Task: estimate the DFT (PBEsol) result for CdAlBiTe in R3m.
Answer: shear modulus μ 18 GPa and elastic modulus 48 GPa

Task: estimate the r2SCAN+U result for LiCo(PO4)(OH) in P-1.
Answer: shear modulus μ 81 GPa and elastic modulus 197 GPa

Task: estimate the DFT (r2SCAN) result for Ta4CN in P-3m1.
Answer: shear modulus μ 136 GPa and elastic modulus 351 GPa

Q: What does DFT (r2SCAN) give for BaPd3Sb in Imma?
A: The shear modulus μ is 28 GPa and the elastic modulus is 74 GPa.